DFT results

Hf3Au in Pm-3n, no. 223 by DFT-r2SCAN => Fermi-level density of states 0.78 per eV per atom